First-principles data

Calculations on Al3Y2BN6 (space group P3m1) (at the lattice parameters of In2Al3BN6) with PBE0 yield a theoretical minimum direct band gap of 3.637 eV.
With PBE+D3(BJ), we obtain for AlCuI3Br (space group Cm) (under 0.5 GPa) a theoretical minimum direct band gap of 0.842 eV.